* Na4Li2CdCl8 in I4/mmm: PBE atomic volume 23 Å3/atom
* AlGa₄As₅ in Cm, (112̄0) slab, 6.0-Å-thick slab: MS2 E_vac − E_VBM 5.3 eV
* SnSiGe₂ in R3m: rev-vdW-DF2 (remark: doubtful) average DOS within approximately ±0.2 eV of the Fermi level 0.061 states/eV per atom
* Cs3SnPb2Br9 in P-3m1: r2SCAN hole effective mass m_h* harmonically averaged over directions 0.139 m_e
* Ge7Si5 in P3m1, neutral Ge vacancy (site 4 of 7), 48-atom cell: PBEsol (remark: doubtful) total magnetic moment per cell 0.222 μB, maximum local spin moment 0.047 μB
* BiSnSbTe₄ in R3m, freestanding sheet, 1L: revTPSS (remark: doubtful) E_vac − E_VBM 5.0 eV
* Ag4WO4 in I4/mmm, (110) surface, 9.9 Å film: r2SCAN mean NN distance 2.086 Å, slab thickness between the outermost nuclei 7.919 Å, shortest interatomic distance d_min 1.864 Å
* Si₅C₂Ge₃ in Cm, Sb_Ge center (site 2 of 3), 1 out of 9: r2SCAN+SOC (remark: doubtful: it includes the strain energy of another functional's geometry) ΔE_sub 1.4 eV
* IrTiO₄ in Cmmm, (010) slab, 6.5-Å-thick slab: revPBE calculated energy band gap 0.0 eV
* barium germanate in P2₁2₁2₁, (001) slab, 19.3-Å-thick slab: PBE0@PBE (remark: doubtful: the k-mesh, or the interpolation on it, may be too coarse) calculated energy band gap 5.9 eV
* MgPb4SnSe2S4 in Pm: PBE average distance d_avg from S to the 6 nearest atoms 2.958 Å, average distance d_avg from Se to the 6 nearest atoms 3.020 Å
* SnCuO₂ in I4mm, (100) slab, 5.8-Å-thick slab: PBEsol net magnetic moment μ 0.0 μB per atom
* PbHgTi₄C₂ in P6̄m2, Hg_Pb (q = 0) center, simulation box of 32 atoms: PBE average DOS within approximately ±0.4 eV of the Fermi level 0.511 states/eV per atom
* rock salt silver chloride, (001) slab, 11.2-Å-thick slab: LDA CBM depth below vacuum 5.0 eV; vs expt.: AgCl (Fm-3m): electron affinity 3 eV
* B₃NP₂ in Imm2, (100) slab, 4.5-Å-thick slab: PBEsol surface formation energy 1.7 J/m^2
* corundum-type indium oxide in R3̄c, V_In (q = 0) center, 30-atom host supercell, O-rich regime: PBEsol E_f 4.8 eV